RPBE//rev-vdW-DF2 predicts that AlH(CH₃)₂F(a) → AlH(CH₃)₂(a) + F(a) on RhAl(110)-Al/Rh (remark: this method puts whole depositions too far uphill; a pose with a barely broken bond is lower; a bond is so stretched that an adsorbate may be little more than its pieces) has a reaction energy (each species adsorbed separately) of 0.40 eV.
r2SCAN+rVV10 predicts that a free-standing (010) film of 10 cation layers cut from β (C2/m) Ga2O3 (indexed on a 12.2 × 3.0 × 5.8 Å cell, with 3 HF taken up on each face per 69 Å² cell) (remark: not checked against measurements) has a mean bond length of F bound to 1 cation (at the surface) of 1.77 Å, a mean Bader charge of F bound to 1 cation (at the surface) of -0.73 e, a mean bond length of O bound to 2 cations (at the surface) of 1.83 Å, a mean Bader charge of O bound to 2 cations (at the surface) of -1.23 e, a mean bond length of O bound to 3 cations (at the surface) of 1.91 Å and a mean Bader charge of O bound to 3 cations (at the surface) of -1.27 e.